Simulation summary

SnHg3Se4 [I-42m], (100) surface, 9.4 Å film by PET-OMAD-S (machine-learned potential) => surface energy 0.33 J m-2
weissbergite (TlSbS2) [P-1], (100) surface, 8.6 Å film by PET-MAD-S 1.6 (machine-learned potential) => surface energy 0.28 J m-2
ZrTiSn [P-62m], (10-10) surface, 6.4 Å film by HSE06 (remark: doubtful: it includes the strain energy of another functional's geometry) => surface energy 2.12 J m-2
RhCo4Pt3 [C2/m], (010) surface, 5.3 Å film by PBEsol => surface energy 2.52 J m-2
Sc2MoSi2 [P4/mbm], (100) surface, 6.7 Å film by PBEsol => surface energy 2.41 J m-2
Ag2CuIn4 [C2/m], (001) surface, 16.2 Å film by HSE06 (remark: doubtful: it includes the strain energy of another functional's geometry) => surface energy 0.65 J m-2
Zr3PtCu2Al3 [P-62m], (10-10) surface, 5.7 Å film by HSE06 (remark: doubtful: it includes the strain energy of another functional's geometry) => surface energy 2.26 J m-2
LaAu2ZnAl2 [P-3m1], (11-20) surface, 8.8 Å film by WC (remark: doubtful: it includes the strain energy of another functional's geometry) => surface energy 1.30 J m-2